Simulation summary

reaction Co(CH3CH(CH2)CH3)Cl* + H* → CoCl* + CH3CH(CH3)CH3* on Al/Co-terminated CoAl(110)
functional: harmonic transition-state theory on optB88-vdW//rev-vdW-DF2
remark: the same calculation in rev-vdW-DF2 missed its lab check on barriers; the program warned about an electronic state
log10 of the forward rate constant in s⁻¹ (200 °C, per site at unit coverages): 4.5
log10 of the forward rate constant in s⁻¹ (300 °C, per site at unit coverages): 6.2
log10 of the forward rate constant in s⁻¹ (400 °C, per site at unit coverages): 7.4
log10 of the backward rate constant in s⁻¹ (300 °C, per site at unit coverages): 2.4

aqueous reaction HfF3-OSi(OH)3 + H3PO4 (Hf–O cleavage, Hf silicate cluster model), 3 further explicit waters, etchant at 1 mol/L, a path on which the metal first binds the new group
functional: LC-ωPBE-D3(BJ)/SMD//B3LYP-D4
remark: this method missed its lab check; no saddle was found, so a constrained structure stands in for it; includes the metal's uptake of water; the metal may hold too few waters; forms with a further bridge, which can be much lower, were left out
Gibbs energy of the first transition state relative to the separated reactants (Hf-O forms, 25 °C): -28.0 kJ/mol
Gibbs energy of the fourth transition state relative to the separated reactants (Hf-O breaks, 25 °C): -36.0 kJ/mol

slab model of the tetragonal Hf0.5Zr0.5O2 (101) surface (P42/nmc, free-standing, 6 cation layers), indexed on a 3.6 × 3.6 × 5.2 Å cell, Hf and Zr in alternate planes, bare, doped with 1 Si for Hf per 45 Å² cell, dopants in the second cation layer
functional: one-shot HSE06 on r²SCAN+rVV10 orbitals and geometries
remark: not checked against measurements
solution energy (taking up α-cristobalite and giving off monoclinic HfO2): 0.810 eV per Si

oxygen interstitial in a-Ga2O3, at a site where it rests at charge 0 as a peroxide ion, with O bonded to Ga at 1.93 Å, Ga at 1.96 Å, and O bonded to Ga at 2.03 Å, Ga at 2.12 Å
functional: DFT (r2SCAN)
remark: a learned potential made the glass; not checked against measurements, and a related check on crystals missed; the RPA puts such levels lower in energy; one site in one model
transition level below conduction band (0/-2): 1.57 eV

(111)-oriented nickel disilicide surface [No. 225], outer planes as cut: Si/Si/Ni/Si at depths of 0.0/1.6/2.4/3.1 Å
functional: r²SCAN+rVV10//rev-vdW-DF2
remark: not checked against measurements
work function: 5.28 eV
experiment: NiSi2 (Fm-3m): work function = 5.03 eV

CH3 adsorbed on amorphous Al2O3 with 7.2 OH per nm², coverage 0.90 per nm², intact
functional: RPBE-D3//r²SCAN+rVV10
remark: not checked against measurements; one small patch, and a learned potential made the glass; the surface is metastable, as it has a lower form
adsorption energy (negative if bound): -0.34 eV

the aqueous cleavage of the Ti-N bond of Ti(OH)3-NHTi(OH)3 (a cluster model of the oxidised surface of a nitride of Ti) by water (helped by NH3), 3 further explicit waters, etchant at 1 mol/L, hydrolysis
functional: ωB97M-V/SMD//B3LYP-D4
remark: this method missed its lab check; the metal has fewer neighbors than in many solids, so may react far more easily than its film; the metal may hold too few waters; ωB97M-V's barriers on metals are below measured ones; forms with a further bridge, which can be much lower, were left out
Gibbs energy barrier at 25 °C (largest rise from the reactants or any minimum reached first): 28.3 kJ/mol
log10 of the Eyring rate per bond in s⁻¹ (25 °C, 1 mol/L of etchant): 7.8

pristine molybdenum (110) substrate, surface Mo atom (bonded to 10 Mo, and to N of the adsorbate; 0.1 Å above the adsorbate-free surface's top heavy atom) beside intact adsorbed HNMe2, coverage 0.89 per nm²
functional: RPBE ΔSCF on r²SCAN+rVV10 geometries
remark: its lab check passed, but had no case like this
core-level Mo 3d5/2 binding energy (from the Fermi level, calibrated to one measured line): 227.81 eV
core-level Mo 3d5/2 binding-energy shift (relative to the substrate's own line): -0.09 eV

a rearranged form of amorphous HfO2 with F, after adsorbing 5.0 HF per nm², 1.20 nm² cell
functional: r²SCAN+rVV10
remark: a rebuilt layer, which a real surface needn't reach; from a provisional projection; one patch of a glass that a learned potential made
mean F-Hf ICOHP (added F bonded to 2 Hf, with at least one of those over 0.6 Å above it): -3.38 eV
mean F-Hf bond order ICOBI (added F bonded to 2 Hf, with at least one of those over 0.6 Å above it): 0.34

4H-SiC [P63mc], interstitial N next to interstitial O, 4H polytype, charge +2, spin 1/2, about Cs symmetry
functional: r²SCAN on HSE06 geometries
net spin on all the C atoms: 0.47 electrons
net spin on all the N atoms: 0.32 electrons
net spin on all the O atoms: 0.01 electrons
net spin on all the Si atoms: 0.20 electrons

metal stack of fcc Rh(111), 2 atomic planes of hexagonal close-packed Ru(0001), and fcc Rh(111), listed from the bottom up, strained by up to 0.4%, close-packed rows parallel, the two leads aligned
functional: DFT (r2SCAN)
remark: an idealized interface
net Bader charge per area of the lower Rh: -1.3 e/nm²
net Bader charge per area of the Ru: 2.7 e/nm²
net Bader charge per area of the upper Rh: -1.3 e/nm²

third transition state in the aqueous cleavage of the Si-O bond of Si(OH)2-O in the ring Si(OH)2O(Si(OH)2O)3 (a cluster model of SiO2) by acid hydrolysis with H3O⁺, 3 further explicit waters, etchant at 1 mol/L, associative path; at this point: Si-O breaks and H transfer
functional: B3LYP-D4/C-PCM
Si-O distance (bond to the leaving group): 2.249 Å
magnitude of the imaginary frequency: 139 cm-1

gaseous TaF5(py), name: pentafluoro(pyridine)tantalum
functional: ωB97X-D3(BJ)
largest F-Ta-N angle: 180 degrees

low-density a-InGaZnO4 (ρ = 5.53 g/cm³), Ga atom (bonded to 4 O; 3.50 Å from the defect) at interstitial H (charge -1; as a hydroxyl; nearest metals Zn at 2.3 Å, In at 2.5 Å, In at 2.6 Å, In at 3.0 Å and Ga at 3.5 Å)
functional: DFT (r2SCAN)
remark: not checked against measurements; a learned potential made the glass; metals trap two of the electrons, and in HSE06 such forms are almost never as stable as charge +1; includes a lasting rearrangement of the glass; without the cell's charged background, about 0.2 eV higher per unit of positive charge; with the core hole its sign may differ
initial-state Ga 1s binding-energy shift (relative to its element's mean in the defect-free film): -0.53 eV
initial-state Ga 1s binding-energy shift (relative to the same atom without the defect): -0.16 eV

Sc-substituted wurtzite GaN (12.5% cation-site substitution), stress-free, one quasi-random Ga42Sc6N48 cell, single domain
functional: r²SCAN+rVV10
remark: not checked against measurements
piezoelectric constant e33: 1.08 C/m²
piezoelectric constant e31: -0.48 C/m²
piezoelectric constant e15: -0.30 C/m²
piezoelectric constant e31,f of a clamped film: -0.85 C/m²

pristine RuAl (110) facet, surface Al atom (bonded to 6 Ru and 4 Al, and to As of the adsorbate; level with the adsorbate-free surface's top heavy atom) beside reacted AsH3 (split into AsH (on Al and Ru) and 2 × H (on Ru)), coverage 1.00 per nm²
functional: PBEsol ΔSCF on r²SCAN+rVV10 geometries
remark: its lab check passed, but had no case like this; its calibration, in a metal, may not carry over; other products may be lower
core-level Al 2p3/2 binding energy (from the Fermi level, calibrated to one measured line): 72.09 eV

pair of neutral S and Kr atoms in vacuum, lowest electronic state found, head-on collision, by centre-of-mass energy
functional: scalar-relativistic CCSD(T)
remark: not checked against measurements
distance of closest approach (at 1 eV): 2.455 Å
distance of closest approach (at 3 eV): 1.875 Å
distance of closest approach (at 10 eV): 1.581 Å
distance of closest approach (at 30 eV): 1.326 Å
distance of closest approach (at 100 eV): 1.041 Å
distance of closest approach (at 300 eV): 0.766 Å

sinoite (disilicon dinitride oxide), B(Si)-V(O), charge +1
functional: DFT (r2SCAN)
remark: the vacancy's electrons may be shared out unevenly
Bader charge of N (one atom 1.8 Å from the defect's centre): -2.27 e
Bader charge of N (mean over 2 atoms 1.9 Å from the defect's centre): -2.26 e
Bader charge of Si (one atom 2.9 Å from the defect's centre): 3.13 e
Bader charge of Si (mean over 2 atoms 3.0 Å from the defect's centre): 3.12 e
Bader charge of Si (one atom 3.1 Å from the defect's centre): 3.12 e
Bader charge of Si (one atom 3.2 Å from the defect's centre, the lower in value of 2 sorts there): 2.95 e

Co(tmeda) adsorbed on Co/Si-terminated CoSi(100), tmeda: tetramethylethylenediamine
functional: rev-vdW-DF2
shortest bond from adsorbate Co to surface Si: 2.19 Å
shortest bond from adsorbate Co to surface Co: 2.59 Å
longest Co-N bond length within the adsorbate: 2.24 Å
longest C-N bond length within the adsorbate: 1.49 Å
C-C bond length within the adsorbate: 1.51 Å

gas-phase reaction Hf(N(CH3)2)3Cp + Si(OH)(NH2)3 → Hf(OSi(NH2)3)(N(CH3)2)2Cp + HN(CH3)2, second reactant: a molecular model of a silanol on nitride; surface modeled: silicon nitride
functional: r²SCAN-D4//ωB97X-D3(BJ)
remark: not checked against measurements
reaction enthalpy at 298 K: -92.6 kJ/mol

non-crystalline SiC hydrogenated to 42 at.% H (cell formula Si40C44H60), one He atom, at one cell's bottleneck, in a ring of 9 Si and 9 C atoms, centred 1.66 Å from the nearest atom of the undisturbed glass, closest contact He to H 1.94 Å, at the transition state
functional: r²SCAN+rVV10
remark: the glass is a bond-switching model
Bader charge of He: -0.04 e
largest displacement of an atom of the glass: 0.40 Å
strain energy of the glass: 0.12 eV

H2O2(aq) + Ga(OH)2(OGaF2(H2O))(H2O)(aq) → GaF2(OOH)(H2O)(aq) + Ga(OH)3(H2O)(aq), undissociated molecules at 1 mol/L in pure water, no explicit solvent
functional: ωB97M-V/C-PCM//B3LYP-D4
remark: checked against only a few measurements
Gibbs energy of reaction at 25 °C: 60.3 kJ/mol

amorphous Al2O3 on the (001) surface of bixbyite In2O3, O atom (bonded to 3 Al at 1.79 to 1.87 Å; 4.4 Å into the amorphous Al2O3 from the interface) in a stack
functional: HSE06 ΔSCF
remark: atoms' shifts narrowly missed their lab check; one small model of the interface; includes this model's interface dipole
core-level O 1s binding-energy shift (relative to the mean line inside the bixbyite In2O3): 1.61 eV

zinc-blende boron nitride, boron monovacancy (V_B), charge -3, no free-carrier scattering
functional: PBEsol (partly with r²SCAN force constants) + T-matrix and Boltzmann transport
remark: the same calculation in r2SCAN missed its lab check on dopants that give free carriers; the defect's scattering is probably a little low; a lower structure may have been missed; this charge state may not be the stable one
threshold defect concentration (lowering the lattice thermal conductivity at 300 K by 10%): 8.6e+18 cm⁻³
threshold defect concentration (lowering the lattice thermal conductivity at 300 K by 50%): 1.2e+20 cm⁻³

SiCl2I2 adsorbed on CsCl-type RuSi(110) with Ru/Si termination
functional: rev-vdW-DF2
remark: some starts fell apart, so it may be short-lived
shortest bond from adsorbate I to surface Ru: 2.80 Å
longest Cl-Si bond length within the adsorbate: 2.06 Å
Si-I bond length within the adsorbate: 2.52 Å

dissociative attachment process e + CF3Br → F⁻ + CF2Br in the gas phase
functional: PBE0-D3(BJ)//ωB97X-D3(BJ)
remark: not checked against measurements
thermochemical threshold energy at 0 K: 1.83 eV

β-Si3N4(0001) with 6.0 NH2/nm² and 6.0 NH/nm², band of the Si-N stretch of NH2 bonded to Si (mixed with the motion of the slab's own bonds; one mode per cell) at the reacting site after the step N-H* + HfCp(NMe2)3 → N-Hf(C5H5)(NMe2)2* + HNMe2, 1.5 nm² cell
functional: r²SCAN+rVV10
remark: such values missed their lab check in r2SCAN+rVV10; the product may have lower forms
harmonic wavenumber: 855 cm-1

ruthenium metal [No. 194], freestanding 1.76-nm-thick (11-20)-oriented thin film, 13 atomic layers, 300 K, current along [1-100]
functional: PBEsol + non-self-consistent spin-orbit coupling on rescaled r²SCAN geometries
remark: not checked against measurements; functionals differ widely on its moments
ballistic conductance per width: 15.4 G₀/nm
ballistic conductance per cross-sectional area: 0.683 ×10¹⁵ S/m²
ratio to the bulk's ballistic conductance per area: 0.485
ratio to the bulk's conductivity (at the same constant relaxation time): 0.206

La2RhSi3 [P6/mmm], r2SCAN structure
functional: DFT-PBEsol
product ρλ of resistivity and mean free path (constant mean free path, along a): 33.4 ×10⁻¹⁶ Ω m²
product ρλ of resistivity and mean free path (constant mean free path, along c): 25.1 ×10⁻¹⁶ Ω m²
product ρλ of resistivity and mean free path (constant mean free path, from the conductivity's mean over directions): 30.1 ×10⁻¹⁶ Ω m²

Si–O bond cleavage in the low-k organosilicate cluster model Si(CH3)(OH)2–OSiH3 by HF with H3PO4 in aqueous solution, 3 further explicit waters, etchant at 1 mol/L, its parts already together, associative path
functional: LC-ωPBE-D3(BJ)/SMD//B3LYP-D4
remark: this method missed its lab check
Gibbs energy of the reactant complex relative to the separated reactants (25 °C): 26.8 kJ/mol
Gibbs energy of the first transition state relative to the separated reactants (Si-F forms and H transfer, 25 °C): 69.1 kJ/mol
Gibbs energy of the first intermediate relative to the separated reactants (adduct, 25 °C): 51.8 kJ/mol
Gibbs energy of the second intermediate relative to the separated reactants (adduct, 25 °C): 58.4 kJ/mol
Gibbs energy of the product complex relative to the separated reactants (25 °C): 20.9 kJ/mol

titanium-doped Hf0.5Zr0.5O2, antipolar orthorhombic phase (Pbca), dopant concentration 6.25% of cation sites, clamped to the polar phase's (111) plane at +2% biaxial strain, in its own lowest orientation, one quasi-random Hf15Zr15Ti2O64 cell
functional: r²SCAN+rVV10
effective coordination number of O: 3.4
mean bond length of O: 2.144 Å

Ge(110) with a monolayer of H (one on each outermost Ge atom), etch step (*Ge)(*GeH)2GeH + H2O(g) → (*GeH)2GeH(OH) + *GeH (H2O breaking the Ge-Ge back bond), 1.36 nm² cell
functional: r²SCAN+rVV10
remark: this method missed its lab check on barriers; a higher saddle may lie on the way; the saddle covers only a later part of the step
activation barrier (from the adsorbed state): 1.40 eV
transition-state energy (relative to the separated reactants): 1.25 eV
overall barrier (largest rise from any state to a later one): 1.40 eV